Calculations on trigonal InAl2NAs2 [No. 156] (-1.5% isotropic strain within the (0001) plane) with r2SCAN meta-GGA yield a strain component in the direction normal to (0001) of 0.761 %.
With r2SCAN meta-GGA, we obtain for hexagonal Sr2NiCuSb2 (strontium nickel copper antimonide) [No. 187] (+1.2% isotropic strain within the (0001) plane) a strain component in the direction normal to (0001) of -0.850 %.